Task: estimate the AM05 result for orthorhombic Ag<sub>3</sub>Pd<sub>5</sub> (Imm2, orthorhombic) (remark: doubtful: it includes the strain energy of another functional's geometry).
Answer: energy of mixing from Ag and Pd in the P63/mmc structure -42.65 meV/atom

Q: What does DFT-PBEsol give for Rb2ReI6 (Fm-3m) (remark: not the ground state)?
A: The formation energy is -0.85 eV per atom.

Q: What does DFT-r2SCAN give for tetragonal Ag<sub>4</sub>SnSb (P4/mmm, tetragonal)?
A: The formation energy is 0.10 eV per atom.

Q: What does r2SCAN+rVV10 give for Ni<sub>Se</sub> (site 1 of 3) in monoclinic hafnium triselenide (P2<sub>1</sub>/m, monoclinic) (1 in 24)?
A: The substitution energy is 1.09 eV.

Task: estimate the PET-OMAD-S (machine-learned potential) result for a sheet of MoVSe4 (Pm) (1 layer) (remark: doubtful: it includes the strain energy of another functional's geometry).
Answer: formation energy -0.72 eV per atom

Task: estimate the DFT-PBEsol result for the (100) surface of Mo5Ag (P2/m) (5.3 Å film).
Answer: surface energy 2.80 J/m²

Task: estimate the r2SCAN+rVV10 result for Ti<sub>Cu</sub> in tetragonal copper monoxide (P4<sub>2</sub>/mmc, tetragonal) (1 in 16).
Answer: density of states within about 0.4 eV of the Fermi level 0.243 states/eV per atom, spin polarisation near the Fermi level -32.63 % and largest spin moment on one atom 0.569 μB

Q: What does DFT-HSE06 give for Cd<sub>Rh</sub> in hexagonal WRh<sub>3</sub> (P6<sub>3</sub>/mmc, hexagonal) (1 in 18)?
A: The density of states within about 0.4 eV of the Fermi level is 0.477 states/eV per atom.